| formula | functional | calculated band gap [eV] |
|---|---|---|
| CrB-type ZrCu | r²SCAN | 0.00 |